Simulation summary

tetragonal CdMg4S4Se (space group #119), biaxially strained by -4.5% in the (110) plane / r2SCAN+D4 / strain energy: 17.79 meV per atom / average of the two in-plane principal stresses (tension taken as positive): -2.841 GPa
tetragonal Mn2FeOsSi8 (space group #139) / r2SCAN meta-GGA / ΔEf: -0.19 eV atom⁻¹
tetragonal ScNb2Mn3 (space group #123) / DFT-LDA (remark: doubtful: the result may owe much to the strain of another method's geometry) / electronic DOS in a window of about ±0.2 eV centered on the Fermi energy: 0.932 states/eV per atom / spin polarization near the Fermi level: -48.31 % / largest atomic spin magnetic moment: 0.971 μ_B
triclinic Ag2HgBr2I2 (space group #1) / HSE06 hybrid DFT / computed band-gap energy: 2.36 eV
cubic HfIr3 (space group #221) / SOGGA / ΔEf: -0.80 eV atom⁻¹
trigonal Th2NAsO (space group #156) / HSE06 hybrid DFT / computed minimum direct band gap: 1.711 eV
tetragonal Zr5Ag (space group #123) / r2SCAN meta-GGA / basal-plane ρe-ph at 300 K: 61.25 micro-ohm cm / phonon-limited electrical resistivity ρc at 300 K: 116.9 micro-ohm cm / e-ph coupling constant: 0.913 / electron MFP at 300 K: 2.171 nm
MgHf3O4 (space group Pm-3m), on the lattice of MgHf3N4 / MACE-MPA-0 (machine-learned potential) (remark: without LO-TO splitting) / highest Γ-point phonon frequency: 410 cm-1